Q: What does DFT (r2SCAN) give for RbRh3O6 (C2/m, monoclinic)?
A: The density of states within about 0.2 eV of the Fermi energy is 0.789 states/eV per atom.

Q: What does r2SCAN+rVV10 give for Ga3Sn5 (Pmmm, orthorhombic) (remark: doubtful)?
A: The density of states within about 0.2 eV of the Fermi energy is 0.423 states/eV per atom.

Task: estimate the DFT (PBEsol) result for NiCo3Ge3Si (R3).
Answer: density of states within about 0.2 eV of the Fermi energy 0.432 states/eV per atom

Task: estimate the hybrid DFT (HSE06) result for Nb5Cd (Cmmm, orthorhombic).
Answer: density of states within about 0.2 eV of the Fermi energy 0.680 states/eV per atom, arithmetic mean of the Voigt and Reuss shear moduli 54.64 GPa, Hill-averaged Young's modulus 146.5 GPa, Hill-averaged Poisson ratio 0.341, longitudinal sound speed in the polycrystalline material 5.084 km/s and vt (polycrystal) 2.498 km/s